Y on the Hf sublattice paired with a missing O atom at the 180° ferroelectric domain wall on (110) in polar orthorhombic (Pca2₁) Hf0.5Zr0.5O2, tetragonal pattern flipped across the wall, polar layers lined up, alternating cation planes stacked along c, complex in the +1 charge state occupying (0, 0, 0) and (0.25, -0.25, -0.25) of the nonpolar parent structure, 3-coordinated oxygen site, one complex every 74 Å² of wall
functional: LDA on r2SCAN+rVV10 geometries
remark: not checked against measurements; the defect changes its form as the wall passes; a layer can be half reversed, so the wall's places are only nominal; the wall slides freely from some places; the wall is held partway through a step, so it depends on the defects' spacing; uncorrected for its images' field, which can attract the wall
trapping energy of the defect at the domain wall, positive if attractive: 0.671 eV

bare α-Al2O3(0001), surface O atom (bonded to 5 Al; 2.2 Å below the adsorbate-free surface's top heavy atom; one of 2 alike) beside intact adsorbed AlEt3, coverage 0.73 per nm²
functional: PBEsol ΔSCF on r2SCAN+rVV10 geometries
remark: its lab check passed, but had no case like this; at best metastable, as a reacted form is lower
O 1s BE (vs. E_vac of the adsorbate-free surface, one-point calibration to experiment): 535.85 eV
O 1s core-level shift with respect to the substrate line: 0.38 eV